{"compound": "Sn", "space_group": "Cmmm", "method": "GGA-PBEsol", "N(E) within ~0.2 eV of E_F [states/eV per atom]": 0.546, "Fermi-surface average of v_F [10⁵ m/s]": 13.60, "Hill-averaged shear modulus G_H [GPa]": 13.76, "Hill Young's modulus E_H [GPa]": 38.06, "Poisson's ratio from the Hill-averaged bulk and shear moduli": 0.384, "polycrystalline P-wave velocity [km s⁻¹]": 3.210, "experiment": "Sn (I41/amd): Poisson's ratio 0.33 (293 K, annealed), longitudinal speed of sound 3.3 km/s (isotropic); Sn (body-centred tetragonal, I41/amd): Young's modulus 55 GPa; Sn (tetragonal, I41/amd): shear modulus 20.4 GPa (polycrystal)"}
{"compound": "K₂NaGaP₂", "space_group": "Ibam", "system": "+3% uniaxial strain along [010]", "method": "revPBE", "remark": "doubtful", "hole eff. mass (directional harmonic avg.) [mₑ]": 0.581}
{"compound": "HgH2", "space_group": "P42/mnm", "method": "LDA", "cell volume per atom [Å³/atom]": 13.4}
{"compound": "NaSr₂SiI", "space_group": "P4mm", "system": "+4.5% shear strain between [100] and [001]", "method": "GGA-PBEsol", "strain energy [meV/atom]": 0.503, "shear component of the stress tensor [GPa]": 0.085}